Computed values

GaBP2 in P3m1, trigonal, ε_biax = -3% in the (0001) plane
functional: PET-OMAD-S+D3(BJ) (machine-learned potential)
strain energy Es: 21.32 meV/atom
average in-plane stress (tensile positive): -7.767 GPa

Al4SnSiS2 in I-4, tetragonal
functional: PET-OMat-S (machine-learned potential)
formation energy: -0.31 eV/atom

CoMo3 in Immm, orthorhombic
functional: SevenNet-l3i5 (machine-learned potential)
bulk modulus K: 241 GPa

Ca2N2F in C2/c, monoclinic
functional: r²SCAN
softest optical mode frequency at q = 0 (negative if unstable): 143.7 1/cm

Ca3W2P6 in I4/mmm, tetragonal
functional: HSE
density of states N(E) averaged over approximately EF ± 0.4 eV: 0.426 states/eV per atom

NiCu2Zn in P4/mmm, tetragonal
functional: r²SCAN
300 K lattice-scattering resistivity in the basal plane: 3.241 μΩ-cm
300 K lattice-scattering resistivity along c: 7.291 μΩ-cm
electron-phonon coupling constant λ: 0.116
mean free path le of conduction electrons at 300 K: 29.58 nm

BaAg2O2 in I41/amd
functional: GGA-PBEsol
formation energy: -1.16 eV/atom

Al2PBi in I-42d, -3% uniaxial strain along [001]
functional: DFT-LDA
calculated band-gap energy: 0.67 eV

Y3PBi2 in P-3m1, trigonal
functional: r²SCAN
remark: without LO-TO splitting
ω_max(Γ): 251 1/cm

NiAs-type AlAs in P63/mmc, -1.2% biaxial strain in the (0001) plane
functional: GGA-PBEsol
density of states N(E) averaged over approximately EF ± 0.2 eV: 0.225 states/eV per atom
average Fermi velocity: 6.214 10⁵ m/s
strain energy Es: 2.125 meV/atom
average in-plane stress (tensile positive): -1.823 GPa

CsBe2Cl5 in C2, monoclinic
functional: optPBE-vdW
calculated band-gap energy: 6.02 eV

Fr3YF6 in I4/m, tetragonal
functional: r²SCAN
formation energy: -3.52 eV/atom